Computed values

* Ti2Nb5Mo (I4/mmm), niobium-site tungsten (14-fold site), 1 in 20: MS0 DOS near EF (about ±0.4 eV) 1.387 states/eV per atom
* ZrPtGa (P63/mmc), neutral platinum vacancy defect, 36-atom cell: HSE06 DOS near EF (about ±0.4 eV) 0.467 states/eV per atom
* MgScPt (P31m), platinum-site palladium (next to 6 Mg and 3 Sc), 1 in 18: MS0 DOS near EF (about ±0.4 eV) 0.705 states/eV per atom
* HfTi4NbN6 (Pm): r²SCAN DOS near EF (about ±0.4 eV) 0.393 states/eV per atom
* Y6CoSn2 (P31m), tin-site cadmium, 1 in 6: PBEsol DOS near EF (about ±0.4 eV) 1.147 states/eV per atom
* TaNbIn (I4mm), neutral niobium-on-tantalum antisite, 27-atom cell: HSEsol DOS near EF (about ±0.4 eV) 0.582 states/eV per atom
* Co3CuAl2 (P4mm), neutral Cu vacancy, 24-atom cell: MS0 DOS near EF (about ±0.4 eV) 0.493 states/eV per atom, spin polarization near the Fermi level -25.69 %, M_tot per cell 16.57 μB, largest single-site spin moment (m_max) 1.521 μB
* GaAl3N3As (Pm): r²SCAN DOS near EF (about ±0.4 eV) 0.045 states/eV per atom
* Ta2Nb2Mn (I4/mmm), W substituting for Ta, 1 in 10: HSE06 DOS near EF (about ±0.4 eV) 0.660 states/eV per atom
* NbRhSi (Pnma), rhodium-site gold, 1 in 8: PBEsol DOS near EF (about ±0.4 eV) 0.444 states/eV per atom
* PtAg15 (P-6m2), neutral C interstitial, 32-atom cell: SG4 DOS near EF (about ±0.4 eV) 0.282 states/eV per atom
* Zn2PSb2As (Cc): PBEsol DOS near EF (about ±0.4 eV) 0.186 states/eV per atom, E_mix (ref. Zn2PSb3 and Zn2PAs3, both Cmc21) -3.491 meV/atom
* Ag14GaGe (Amm2), neutral Ga interstitial, 32-atom cell: PBEsol DOS near EF (about ±0.4 eV) 0.250 states/eV per atom
* MoAl5 (P6322), Li substituting for Al (site 2 of 3), 2.5% Li: v2-sregTM DOS near EF (about ±0.4 eV) 0.230 states/eV per atom
* NiCu2Al (P4/mmm), aluminum-site mercury, 1 in 8: HSE06 DOS near EF (about ±0.4 eV) 0.322 states/eV per atom
* Sc5Si3 (P63/mcm): r²SCAN DOS near EF (about ±0.4 eV) 0.604 states/eV per atom